First-principles data

compound	symmetry	case	method	remark	result
alpha-aluminum oxide	-	Na_i, +1 charge state, excluding phonon scattering by free carriers, isotropic average	PBEsol (partly with r2SCAN force constants) + T-matrix and Boltzmann transport	the same calculation in r2SCAN missed its lab check on dopants that give free carriers; the defect's scattering is probably a little low	lattice heat conductivity for 1 × 10¹⁷ defects per cubic centimetre at 300 K 36.5 W/mK; phonon heat conductivity for 1 × 10¹⁸ defects per cubic centimetre at 300 K 36.4 W/mK; κ_L at 300 K with 1 × 10¹⁹ defects/cm³ 35.8 W/mK; phononic thermal conductivity at 300 K with 1 × 10²⁰ defects per cubic centimeter 31.5 W/mK; lattice thermal conductivity at 300 K for a defect concentration of 1 × 10²¹ cm⁻³ 20.5 W/mK
4H-silicon carbide	-	Co_C, polytype 4H, site C(k), defect charge +1, Co relaxed off-site (akin to interstitial + adjacent vacancy), scattering by free carriers excluded, direction-averaged	PBEsol (partly with r2SCAN force constants) + T-matrix and Boltzmann transport	the same calculation in r2SCAN missed its lab check on dopants that give free carriers; the defect's scattering is probably a little low; rough, as it's largely extrapolated to long waves; from a small supercell, whose images affect the defect strongly; rough, as a distortion around the defect is nearly unstable	lattice thermal conductivity at 300 K for a defect concentration of 1 × 10²¹ cm⁻³ 37.4 W/mK
indium gallium zinc oxide	R3m, rhombohedral	Nb_In, modeled as ordered, 1 x 10^20 defects per cm^3 of charge +2, ignoring phonon scattering by free carriers, mean over all directions	PBEsol (partly with r2SCAN force constants) + T-matrix and Boltzmann transport	the same calculation in r2SCAN missed its lab check on dopants that give free carriers; the defect's scattering is probably a little low; the change in the bonds probably reaches beyond the atoms calculated; the real, disordered material conducts heat much less well	phonon thermal conductivity at 300 K with mean free paths limited to 20 nm by boundary scattering 4.68 W/mK; phonon thermal conductivity at 300 K with mean free paths limited to 100 nm by boundary scattering 7.78 W/mK; phonon thermal conductivity at 300 K with mean free paths limited to 1000 nm by boundary scattering 12.9 W/mK
boron nitride	F-43m, cubic	Ti_B, +1 charge state, excluding phonon scattering by free carriers	PBEsol (partly with r2SCAN force constants) + T-matrix and Boltzmann transport	the same calculation in r2SCAN missed its lab check on dopants that give free carriers; the defect's scattering is probably a little low; from a small supercell, whose images affect the defect strongly	lattice heat conductivity for 1 × 10¹⁷ defects per cubic centimetre at 300 K 864 W/mK; phonon heat conductivity for 1 × 10¹⁸ defects per cubic centimetre at 300 K 829 W/mK; κ_L at 300 K with 1 × 10¹⁹ defects/cm³ 667 W/mK; phononic thermal conductivity at 300 K with 1 × 10²⁰ defects per cubic centimeter 332 W/mK; lattice thermal conductivity at 300 K for a defect concentration of 1 × 10²¹ cm⁻³ 99.4 W/mK
zinc-blende GaAs	F-43m	Be on Ga's site, charge -1, no free-carrier scattering, 1e20 defects/cm³	HSE06 (partly with r2SCAN force constants) + T-matrix and Boltzmann transport	the same calculation in r2SCAN missed its lab check on dopants that give free carriers; the defect's scattering is probably a little low	phonon thermal conductivity at 300 K with mean free paths limited to 20 nm by boundary scattering 6.25 W/mK; phonon thermal conductivity at 300 K with mean free paths limited to 100 nm by boundary scattering 13.2 W/mK; phonon thermal conductivity at 300 K with mean free paths limited to 1000 nm by boundary scattering 24.8 W/mK
w-aluminum nitride	-	Si_Al, [defect] = 1×10²⁰ cm⁻³, q = +1, ignoring scattering from mobile carriers	HSE06 (partly with r2SCAN force constants) + T-matrix and Boltzmann transport	the same calculation in r2SCAN missed its lab check on dopants that give free carriers; the defect's scattering is probably a little low	lattice thermal conductivity perpendicular to the c axis at 300 K 313 W/mK; lattice contribution to the thermal conductivity in the c direction at 300 K 285 W/mK
C	Fd-3m	Na on C's site, neutral, 3 unpaired electrons	PBEsol (partly with r2SCAN force constants) + T-matrix and Boltzmann transport	the same calculation in r2SCAN missed its lab check; leaves out scattering by the defect's spin or reorientation; rough, as it's largely extrapolated to long waves; from a small supercell, whose images affect the defect strongly; rough, as a distortion around the defect is nearly unstable	lattice thermal conductivity at 300 K for a defect concentration of 1 × 10²¹ cm⁻³ 121 W/mK
monoclinic hafnia	P21/c, monoclinic	C_Hf, q = 0, C displaced into an interstitial–vacancy-like geometry, n_def = 1 × 10²⁰ cm⁻³, isotropic average	HSE06 (partly with r2SCAN force constants) + T-matrix and Boltzmann transport	the same calculation in r2SCAN missed its lab check; the host's anharmonic force constants fit less well than usual	phonon thermal conductivity at 300 K with mean free paths limited to 20 nm by boundary scattering 4.27 W/mK; phonon thermal conductivity at 300 K with mean free paths limited to 100 nm by boundary scattering 6.11 W/mK; phonon thermal conductivity at 300 K with mean free paths limited to 1000 nm by boundary scattering 8.28 W/mK
zinc-blende Ge0.5Si0.5	-	Fe_Ge, ordered structure, neutral charge state	PBEsol (partly with r2SCAN force constants) + T-matrix and Boltzmann transport	the same calculation in r2SCAN missed its lab check; from a small supercell, whose images affect the defect strongly; the real, disordered material conducts heat much less well	lattice heat conductivity for 1 × 10¹⁷ defects per cubic centimetre at 300 K 109 W/mK; phonon heat conductivity for 1 × 10¹⁸ defects per cubic centimetre at 300 K 108 W/mK; κ_L at 300 K with 1 × 10¹⁹ defects/cm³ 101 W/mK; phononic thermal conductivity at 300 K with 1 × 10²⁰ defects per cubic centimeter 67.9 W/mK; lattice thermal conductivity at 300 K for a defect concentration of 1 × 10²¹ cm⁻³ 27.9 W/mK
wurtzite zinc(II) oxide	-	P_O, [defect] = 1×10²⁰ cm⁻³, q = -1, ignoring scattering from mobile carriers	r2SCAN + T-matrix and Boltzmann transport	this method missed its lab check on dopants that give free carriers; the defect's scattering is probably a little low; the change in the bonds probably reaches beyond the atoms calculated	lattice thermal conductivity perpendicular to the c axis at 300 K 32.5 W/mK; lattice contribution to the thermal conductivity in the c direction at 300 K 36.5 W/mK
wurtzite gallium(III) nitride	-	Pt_Ga, neutral charge state, spin moment 3 μ_B, orientationally averaged	r2SCAN + T-matrix and Boltzmann transport	this method missed its lab check; leaves out scattering by the defect's spin or reorientation	lattice heat conductivity for 1 × 10¹⁷ defects per cubic centimetre at 300 K 238 W/mK; phonon heat conductivity for 1 × 10¹⁸ defects per cubic centimetre at 300 K 226 W/mK; κ_L at 300 K with 1 × 10¹⁹ defects/cm³ 184 W/mK; phononic thermal conductivity at 300 K with 1 × 10²⁰ defects per cubic centimeter 93.4 W/mK; lattice thermal conductivity at 300 K for a defect concentration of 1 × 10²¹ cm⁻³ 28.3 W/mK
cubic BAs	F-43m	Se on As's site, charge +1, no free-carrier scattering, 1e20 defects/cm³	PBEsol (partly with r2SCAN force constants) + T-matrix and Boltzmann transport	the same calculation in r2SCAN missed its lab check on dopants that give free carriers	lattice thermal conductivity at 300 K with defect scattering from the mass difference only 1120 W/mK; lattice thermal conductivity at 300 K with defect scattering from force-constant changes only 893 W/mK